Calculated properties

crystal, case, method, remark, result
a-HfO2 with an OH site density of 6.7 sites/nm², "reaction O-H* + Ru(EtCp)2 → O-Ru(EtCp)* + EtCpH (Ru(EtCp)2 = bis(ethylcyclopentadienyl)ruthenium) at a full inhibitor layer of (dimethylamino)trimethylsilane (bound by SiMe3(NMe2) + H* → SiC3H9* + C2H7N; 2.5 per nm²), 1.19 nm² cell, gas at 10 Pa", transition-state theory on rev-vdW-DF2//r2SCAN+rVV10, not checked against measurements; an unconfirmed saddle; one patch of a glass that a learned potential made; with estimated vibrations, "log₁₀ of the net reaction rate per surface site (s⁻¹) at 150 °C, side reactions ignored -31.5; log₁₀ of the net reaction rate per surface site (s⁻¹) at 250 °C, side reactions ignored -25.8; log₁₀ of the net reaction rate per surface site (s⁻¹) at 350 °C, side reactions ignored -22.0"
"loss of one H atom from adsorbed Ni(CH2CHCH2)2 to the Ni(111) surface, leaving Ni(CH2CHCH2)(CH2CHCH)* and H*", -, r2SCAN+rVV10//rev-vdW-DF2, the same calculation in rev-vdW-DF2 missed its lab check; it probably has a faster way to split, activation energy from the adsorbed reactant 0.54 eV; TS energy vs. gas-phase reactant -1.81 eV